Computed values

Within a learned potential, on slabs that it relaxed and DFT didn't, chalcopyrite CuBSe₂ (face: (0 0 1)) is found to have a mean surface energy γ of the equilibrium morphology (slabs relaxed by ML force field, not by DFT) of 0.53 J/m2, a percentage area of the dominant form in the equilibrium habit, from slabs optimised with a machine-learned interatomic potential and not DFT of 50 %, a Wulff shape flatness (MLIP-relaxed slabs, no DFT relaxation) of 1, an elongation of the Wulff polyhedron based on surface slabs relaxed by a machine-learned force field instead of DFT of 1.19, an ECS sphericity from MLFF-relaxed slabs without DFT relaxation of 0.90 and an area fraction of {001} facets in the Wulff shape (MLIP-relaxed slabs, no DFT relaxation) of 0.00 %.